DFT results

orthorhombic germanium selenide was studied in r²SCAN+rVV10, where its net magnetic moment equals 0.00 μB per atom. Within r2SCAN, Ba2Hg3S2 (P4/nmm) is found to have a net magnetic moment of 0.00 μB per atom. Mo4Ga3Al17 (C2) was studied in PBEsol, where its net magnetic moment equals 0.00 μB per atom. Cd5Cu2Cs4S8 (C2) was studied in r2SCAN, where its net magnetic moment equals 0.00 μB per atom.